We ran r2SCAN+rVV10//rev-vdW-DF2 on the dissociation of adsorbed CH2CHCH2 into adsorbed CH2CHCH and H on Al(CH3)-precovered Al/Rh-terminated RhAl(110) (4.0 Al(CH3)/nm²) (simulation cell of 1.01 nm² in the surface plane) (remark: not checked against measurements) and found that its reaction energy (each species adsorbed separately) is 0.53 eV.

When the reaction I(g) → I(surface) on initially clean Ru(0001) after adsorption of 4.0 I atoms per nm² (lateral cell area of 0.76 nm²) is calculated with r2SCAN+rVV10 (remark: this method missed its lab check), the mean reaction energy (from zero up to this coverage) is -3.83 eV.

When the reaction Si2H6* → SiH3SiH2* + H* on Si-terminated tetragonal MoSi2(112) precovered with 3.6 (Cp) per nm² (simulation cell of 1.65 nm² in the surface plane) is calculated with RPBE//rev-vdW-DF2 (remark: the layer rearranges into a higher form than its reference, and a lower one may exist; the search may have missed a lower arrangement of the layer), the reverse activation barrier from the separately adsorbed products is 0.76 eV and the energy of the transition state relative to the gas-phase reactant is 1.83 eV.

We ran collision-limit rate theory on ωB97M-V//ωB97X-D3(BJ) on the gas-phase formation of TiH2Cl2 and HCl from TiHCl3 and H2 by protonolysis (remark: this method missed its lab check on rates; no saddle was found, and the real rate may be far lower) and found that its log10 of an upper bound on the rate constant in cm³ molecule⁻¹ s⁻¹ (100 °C, high-pressure limit) is -32.4, its log10 of an upper bound on the rate constant in cm³ molecule⁻¹ s⁻¹ (200 °C, high-pressure limit) is -27.2, its log10 of an upper bound on the rate constant in cm³ molecule⁻¹ s⁻¹ (300 °C, high-pressure limit) is -23.7 and its log10 of an upper bound on the rate constant in cm³ molecule⁻¹ s⁻¹ (400 °C, high-pressure limit) is -21.3.

We ran rev-vdW-DF2//r2SCAN+rVV10 on the ligand transfer F* + Ti(NMe2)4 → NMe2* + TiF(NMe2)3, which hands NMe2 to a top Li atom (originally bonded to 5 F) on (100) surface of LiF (lateral cell area of 1.18 nm²) (remark: r2SCAN+rVV10 missed its lab check on barriers; a higher saddle may lie on the way; a lower path may exist; crowded by its periodic images; the saddle may be that of another motion) and found that its activation barrier (from the adsorbed state) is 2.01 eV, its transition-state energy (relative to the separated reactants) is 1.62 eV and its reverse barrier (from an intermediate) is 0.07 eV.

When the etch step (*Ge)3GeBr + NH3(g) → (*Ge)3Ge(NH2) + HBr(g) (NH3 replacing Br) on Ge(111) with one Br bonded to every outermost Ge atom (lateral cell area of 1.25 nm²) is calculated with transition-state theory on HSE06-D3(BJ)//r2SCAN+rVV10 (remark: r2SCAN+rVV10 missed its lab check on barriers; a higher saddle may lie on the way; other bonds change too), the log10 of the rate of crossing the barrier in s⁻¹ (from the gas at 1 Torr, per free site, 25 °C) is -15.0, the log10 of the rate of crossing the barrier in s⁻¹ (from the gas at 1 Torr, per free site, 250 °C) is -8.0, the log10 of the rate of crossing the barrier in s⁻¹ (from the gas at 1 Torr, per free site, 600 °C) is -4.2 and the log10 of the rate constant of crossing the barrier in s⁻¹ (from the adsorbed state, 25 °C) is -8.3.

When the reaction NMe2* → MeN=CH2* + H* (ligand's decomposition on a metal; following HNMe2 → NMe2* + H) on pristine Ta(110) surface (1.23 nm² slab cell) is calculated with r2SCAN+rVV10 (remark: other bonds change too; the saddle may be that of another motion; the starting surface has a lower form), the reverse barrier is 3.00 eV.

When the Si_{Hf}–W_{Hf} pair in baddeleyite-type hafnium dioxide (spin-polarized, total moment 1 μB at charge state -1 and 2 μB at charge state -2, not the lowest-energy structure but a metastable one at charge state -1) is calculated with DD-r2SCAN (remark: may be a broken-symmetry spin state), the transition level above valence band (-1/-2) is 5.20 eV and the transition level below conduction band (-1/-2) is 1.38 eV.

We ran harmonic transition-state theory on optB88-vdW//rev-vdW-DF2 on CoH(PF3)4(ads) → CoH(PF3)3(ads) + PF3(ads) on CoSi(100) (Co/Si termination, Co precoverage 20.5 nm⁻²) (simulation cell of 1.56 nm² in the surface plane) (remark: the same calculation in rev-vdW-DF2 missed its lab check on clean surfaces' barriers; the path may rise further; only an estimate, as no saddle converged; may be too fast, as any rise to the separated fragments isn't counted; further bonds break past the saddle) and found that its log10 of the reaction probability per collision from the gas (300 °C) is -0.1.

When gaseous SF4Br (name: bromotetrafluorosulfur) is calculated with binary-encounter-Bethe (BEB) theory on Hartree-Fock orbitals with an ωB97M-V threshold (remark: not checked against measurements; a species has a lower, rearranged form), the total electron-impact ionization cross section at 12 eV is 0.0349 Å², the total electron-impact ionization cross section at 15 eV is 0.499 Å², the total electron-impact ionization cross section at 20 eV is 1.71 Å², the total electron-impact ionization cross section at 30 eV is 4.55 Å² and the total electron-impact ionization cross section at 50 eV is 7.69 Å².

We ran optB88-vdW//rev-vdW-DF2 on Al(C2H5)3 adsorbed on Al/Sc-terminated Al3Sc(111) precovered with 5.2 C2H5 per nm² (1.16 nm² cell) (remark: the same calculation in rev-vdW-DF2 missed its lab check on clean surfaces) and found that its adsorption energy (negative if bound) is -0.91 eV.

We ran PBEsol ΔSCF on r2SCAN+rVV10 geometries on a C atom (in C3H6O2; bonded to 2 H and 2 C) of reacted EtCOOH (turned into C4H9O2 (with CH3 from the slab, on Si)) on amorphous SiO2 with 2.1 OSiMe3 and 2.1 OH per nm² (coverage 0.69 per nm²) (remark: its lab check passed, but had no case like this; one small patch, and a learned potential made the glass; the surface is metastable, as it has a lower form; other products may be lower) and found that its core-level C 1s binding energy (from the vacuum level of the adsorbate-free surface, calibrated to one measured line) is 289.59 eV.